DFT-HSE06 predicts that a P_Si substituent at a Si dangling-bond site with three C back-bonds near the Al₂O₃/4H-SiC(0001) interface (0.9 Å into the 4H-SiC from interface 1, the Si face, (0001), of 4H-SiC against Al2O3) (remark: one site in one model) has a net spin moment (charge state +1) of 1 μB, a length of the P atom's shortest bond, to C (charge state +1) of 1.794 Å, an intrinsic atomic orbital (IAO) charge of the P atom (charge state +1) of 1.01 e and a largest Hirshfeld spin of one atom, on P (charge state +1) of 0.51 μB.
DFT-HSE06 predicts that Fe on Mo's site beside a vacancy of Se in free-standing monolayer 2H-MoSe2 (remark: the spin is unsure; may be a broken-symmetry spin state; such sites, shapes and spins missed their lab check) has a net spin moment (charge 0) of 2 μB and a net spin moment (charge -1) of 1 μB.
rev-vdW-DF2 on r²SCAN+rVV10 geometries predicts that a single B atom on free-standing monolayer 1H-WSe₂ with two Se vacancies, one per face, as close together as possible (where it lands) (remark: bonds of the sheet break open) has a net spin moment of 1 μB.
DFT-HSE06 predicts that a near-interface H-decorated Al_Si defect in the polar-face SiO₂/4H-SiC stack (3.2 Å into the 4H-SiC from interface 1, the Si face, (0001), of 4H-SiC against SiO2) (remark: one site in one model) has a net spin moment (charge state 0) of 0.00 μB.
DFT-HSE06 predicts that an S atom substituting the N of an N dangling bond with two Si back-bonds near the interface of Si₃N₄ with Si(001) (4.1 Å into the amorphous Si3N4 from interface 2) (remark: one site in one model) has a net spin moment (charge state 0) of 0.00 μB, a length of the S atom's shortest bond, to Si (charge state 0) of 2.010 Å and an intrinsic atomic orbital (IAO) charge of the S atom (charge state 0) of -0.35 e.
DFT-HSE06 predicts that missing O atom with H added, near the boundary of amorphous HfO₂ on amorphous Al₂O₃ (0.9 Å into the amorphous HfO2 from interface 1) (remark: one site in one model) has a net spin moment (charge state 0) of 1 μB, a length of the H atom's shortest bond, to Al (charge state 0) of 1.725 Å, an intrinsic atomic orbital (IAO) charge of the H atom (charge state 0) of -0.27 e and a largest Hirshfeld spin of one atom, on Hf (charge state 0) of 0.37 μB.
DFT-HSE06 predicts that N on O's site near the interface of amorphous SiO2 on amorphous InGaZnO4 (1.3 Å into the amorphous InGaZnO4 from interface 1, at a site bonded to 1 Ga + 2 In) (remark: one site in one model) has a net spin moment (charge state +5) of 0.00 μB, a length of the N atom's shortest bond, to O (charge state +5) of 1.172 Å and an intrinsic atomic orbital (IAO) charge of the N atom (charge state +5) of 0.33 e.
DFT-HSE06 predicts that H_i near the a-Al₂O₃/a-SiO₂ interface (0.7 Å into the amorphous SiO2 from interface 1, bonded to 1 O at charge +1, bonded to 2 Al at charge -1) (remark: one site in one model) has a net spin moment (charge state 0) of 1 μB, an intrinsic atomic orbital (IAO) charge of the H atom (charge state 0) of 0.08 e and a largest Hirshfeld spin of one atom, on H (charge state 0) of 0.68 μB.
DFT-HSE06 predicts that a Si vacancy near the interface of SiO2 on Si0.75Ge0.25(110) strained to Si (6.7 Å into the Si0.75Ge0.25 from interface 1, at a site bonded to 2 Ge + 2 Si) (remark: one site in one model) has a net spin moment (charge state -2) of 0.00 μB and a shortest distance across the vacancy, Si-Ge (charge state -2) of 2.87 Å.
DFT-HSE06 gives an Al vacancy near the pseudomorphic Al₀.₅Ga₀.₅N/GaN(0001) interface (6.0 Å into the Al0.5Ga0.5N from interface 2, the N face, (000-1), of GaN against Al0.5Ga0.5N, at a site bonded to 4 N) (remark: one site in one model; the defect moves or rebonds away from this site) a net spin moment (charge state +4) of 1 μB, a shortest distance across the vacancy, N-N (charge state +4) of 1.26 Å and a largest Hirshfeld spin of one atom, on N (charge state +4) of 0.75 μB.
DFT-HSE06 gives N replacing O near the interface of an amorphous Al₂O₃ layer on amorphous In₃GaZn₂O₈ (0.1 Å into the amorphous In3GaZn2O8 from interface 1, at a site bonded to 1 Al + 1 Ga + 1 In) (remark: one site in one model; its depth differs with its charge) a net spin moment (charge state +5) of 0.00 μB, a length of the N atom's shortest bond, to O (charge state +5) of 1.193 Å and an intrinsic atomic orbital (IAO) charge of the N atom (charge state +5) of 0.34 e.
DFT-HSE06 predicts that a vacant O site near the interface of SiO₂ on both polar faces of Al₀.₂₅Ga₀.₇₅N (1.0 Å into the amorphous SiO2 from interface 1, the metal face, (0001), of Al0.25Ga0.75N against SiO2, at a site bonded to 1 Al + 1 Si) (remark: one site in one model) has a net spin moment (charge state +2) of 0.00 μB and a shortest distance across the vacancy, Si-Al (charge state +2) of 5.16 Å.